| crystal | space group | theory | Debye temperature from elastic constants [K] |
|---|---|---|---|
| LiAgTaNbO6 | C2, #5 | SevenNet-0 (machine-learned potential) | 243.9 |